DFT results

| Crystal | Symmetry | System | Method | Result |
|---|---|---|---|---|
| AgSe2 | Pa-3 | - | r2SCAN meta-GGA | cell volume per atom 23.1 Å³/atom |
| Bi8ReAs7S24 | P1 | - | HSE06 hybrid DFT | computed energy gap 1.02 eV |
| tetragonal Ni4FeS4 | P4mm, #99 | - | r2SCAN meta-GGA | modulus of rigidity 36 GPa; Young's modulus (Y) 91 GPa |
| monoclinic Rb2PaF7 | C2/c, #15 | - | an optimally tuned hybrid with spin-orbit coupling | computed energy gap 8.92 eV |
| NbP2 | C2/m | (20-1) surface | r2SCAN meta-GGA | γ_surf 1.49 J/m² |
| cubic Hg2Sb2O7 | Fd-3m, #227 | - | r2SCAN+rVV10 | total magnetic moment per atom 0.00 μB/atom |
| orthorhombic YTh5 | Cmmm, #65 | - | r2SCAN meta-GGA | theoretical density 10.73 g/cm^3; energy above the convex hull of competing phases 40 meV/atom; cohesive energy per atom 5.60 eV/atom; density of states at the Fermi level 1.31 per eV per atom |
| NiAs-type PtBi | P63/mmc | - | DFT (PBEsol) | ΔHf -0.27 eV/atom |
| K3MnO3 | P21/c | (011) surface | r2SCAN+U | γ_surf 0.50 J/m² |
| ScInS3 | Fddd | - | r2SCAN+rVV10 | modulus of rigidity 35 GPa; Young's modulus (Y) 88 GPa |
| ScMgNi | Cmcm | - | r2SCAN meta-GGA | ΔHf -0.31 eV/atom |
| cubic Cd16OSe15 | I-43m, #217 | spin-paired calculation | r2SCAN meta-GGA | theoretical density 5.61 g/cm^3; cohesive energy per atom 2.58 eV/atom |